r2SCAN+D3(BJ) gives AlGa3Ge4Se4 (space group No. 6) a reciprocal of the direction-averaged inverse hole effective mass of 0.202 m_0, a modulus of rigidity (Hill average) of 23.42 GPa, a Young's modulus (Voigt–Reuss–Hill average) of 58.08 GPa, a ΔH_mix relative to GaGeSe (R-3m) and AlGeSe (R-3m) of -1.885 meV per atom and a Poisson's ratio (Voigt–Reuss–Hill average) of 0.240.
HSE06 gives Sc7WSi16 (space group No. 5) (middle pair) a near-Fermi-level density of states (DOS, window half-width ≈ 0.4 eV) of 0.259 states/eV per atom.